Simulation summary

r²SCAN+rVV10 gives an unsupported (001) nanosheet comprising 12 cationic layers of m-HfO<sub>2</sub> (P21/c) (pristine surface) (remark: not checked against measurements) a mean bond length of O bound to 2 cations (at the surface) of 2.03 Å, a mean Bader charge of O bound to 2 cations (at the surface) of -1.27 e, a mean bond length of O bound to 3 cations (at the surface) of 2.04 Å, a mean Bader charge of O bound to 3 cations (at the surface) of -1.27 e, a mean bond length of O bound to 4 cations (at the surface) of 2.23 Å and a mean Bader charge of O bound to 4 cations (at the surface) of -1.37 e. r²SCAN+rVV10 predicts that an isolated slab with 2 metal-atom layers built from bulk antipolar Pbca Hf<sub>0.5</sub>Zr<sub>0.5</sub>O<sub>2</sub> in the (100) orientation (indices defined for lattice constants 10.0, 5.2, 5.1 Å, hafnium and zirconium occupying alternate planes, nothing adsorbed) (remark: not checked against measurements) has a mean bond length of O bound to 2 cations (at the surface) of 1.96 Å, a mean Bader charge of O bound to 2 cations (at the surface) of -1.21 e, a mean bond length of O bound to 4 cations (at the surface) of 2.19 Å and a mean Bader charge of O bound to 4 cations (at the surface) of -1.35 e. r²SCAN+rVV10 gives a free-standing (010) slab of polar orthorhombic (Pca21) ZrO<sub>2</sub> with 6 cation layers (c is the polar axis, O adatoms bound as peroxide, 1 per 27 Å² on each surface) (remark: not checked against measurements) a mean bond length of O bound to 2 cations (at the surface) of 2.04 Å, a mean Bader charge of O bound to 2 cations (at the surface) of -1.25 e, a mean bond length of O bound to 3 cations (at the surface) of 2.13 Å, a mean Bader charge of O bound to 3 cations (at the surface) of -1.33 e, a mean bond length of O bound to 4 cations (at the surface) of 2.21 Å and a mean Bader charge of O bound to 4 cations (at the surface) of -1.35 e.